Simulation summary

| crystal | theory | remark | Schottky barrier to the conduction band [eV] | Schottky barrier to the valence band [eV] |
|---|---|---|---|---|
| WGe2 on AlN(000-1) | r²SCAN with HSE06 band edges | this method failed its lab check | 2.56 | 3.05 |